Crystal; Space group; Method; Remark; Result; experimental value
Ca1 O9 Sr2 Zr3; Pm; r²SCAN; -; "crystallographic density Dx 5.164 g cm⁻³; ⟨dNN⟩ 2.167 Å; a-axis length 5.723 Å; b 24.45 Å; unit-cell edge length c 5.819 Å; β (conventional cell) 90.10 deg"; -
SbS2; Pa-3; r2SCAN+D3(BJ); -; "crystallographic density Dx 4.640 g cm⁻³; ⟨dNN⟩ 2.631 Å; a-axis length 6.432 Å; minimum Sb–neighbor distance d_min 2.631 Å"; -
Al1 Cu1 S1 Te1; Ama2; r²SCAN; -; "crystallographic density Dx 4.587 g cm⁻³; ⟨dNN⟩ 2.381 Å; a-axis length 8.051 Å; b 8.039 Å; unit-cell edge length c 11.20 Å"; -
Mn2 Pt3; I4/mmm; r²SCAN; not the ground state; "crystallographic density Dx 15.32 g cm⁻³; ⟨dNN⟩ 2.681 Å; a-axis length 2.881 Å; unit-cell edge length c 18.16 Å; average Pt-site bond length (10 nearest neighbors) 2.778 Å"; -
NaAg2YCl6; R3; GGA-PBEsol; -; "crystallographic density Dx 3.679 g cm⁻³; ⟨dNN⟩ 2.640 Å; a-axis length 6.752 Å; unit-cell edge length c 18.53 Å; average Y-site bond length (6 nearest neighbors) 2.628 Å"; -
Pb2 Pt2 Zn1; P-3m1; GGA-PBEsol; -; "crystallographic density Dx 13.51 g cm⁻³; ⟨dNN⟩ 2.700 Å; a-axis length 4.303 Å; unit-cell edge length c 6.669 Å; average Pb-site bond length (11 nearest neighbors) 3.209 Å"; -
Lu2 N1 O1; Imma; r²SCAN; -; "crystallographic density Dx 12.10 g cm⁻³; ⟨dNN⟩ 2.336 Å; a-axis length 6.652 Å; b 9.419 Å; unit-cell edge length c 6.659 Å"; -
PuSb; P4/mmm; GGA-PBEsol; -; "crystallographic density Dx 12.17 g cm⁻³; ⟨dNN⟩ 3.217 Å; a-axis length 3.450 Å; unit-cell edge length c 4.194 Å; minimum Pu–neighbor distance d_min 3.217 Å"; PuSb (fcc, Fm-3m): density = 9.86 g/cm³
Cu3 In4 Ni5; P3m1; r²SCAN; -; "crystallographic density Dx 9.384 g cm⁻³; ⟨dNN⟩ 2.576 Å; a-axis length 4.260 Å; unit-cell edge length c 10.62 Å; average Cu-site bond length (14 nearest neighbors) 2.793 Å"; -
Hf2V2SiGe; Fmm2; r²SCAN; -; "crystallographic density Dx 9.610 g cm⁻³; ⟨dNN⟩ 2.617 Å"; -
Bi1 Ge2 S6 Sb1; Cm; GGA-PBEsol; -; "crystallographic density Dx 5.197 g cm⁻³; ⟨dNN⟩ 2.394 Å; a-axis length 20.96 Å; b 3.850 Å; unit-cell edge length c 5.399 Å; β (conventional cell) 101.4 deg"; -
Ru3Ag2Ni7; P3m1; GGA-PBEsol; -; "crystallographic density Dx 10.42 g cm⁻³; ⟨dNN⟩ 2.495 Å; a-axis length 2.630 Å; unit-cell edge length c 24.74 Å; average Ni-site bond length (12 nearest neighbors) 2.581 Å"; -
Ga1 Mn1 Sm1; P4/nmm; GGA-PBEsol; -; "crystallographic density Dx 7.533 g cm⁻³; ⟨dNN⟩ 2.692 Å; a-axis length 4.132 Å; unit-cell edge length c 7.101 Å; average Ga-site bond length (4 nearest neighbors) 2.486 Å"; -
Au1 Cu2 Ga1 Mg4; R-3m; r²SCAN; -; "crystallographic density Dx 6.179 g cm⁻³; ⟨dNN⟩ 2.756 Å; a-axis length 4.535 Å; unit-cell edge length c 22.22 Å; average Mg-site bond length (first coordination sphere) 2.889 Å"; -
anatase HfO2; -; r²SCAN; -; "crystallographic density Dx 8.430 g cm⁻³; ⟨dNN⟩ 2.051 Å; a-axis length 3.979 Å; unit-cell edge length c 10.47 Å; minimum Hf–neighbor distance d_min 2.051 Å"; HfO2 (tetragonal, P42/nmc): density = 10.01 g/cm³ (theoretical density)
Cd1 Ge1 Rb4 Sn1 Zn1; Cm; HSE; -; "crystallographic density Dx 3.741 g cm⁻³; ⟨dNN⟩ 3.159 Å; a-axis length 8.388 Å; b 11.31 Å; unit-cell edge length c 6.656 Å; β (conventional cell) 90.84 deg"; -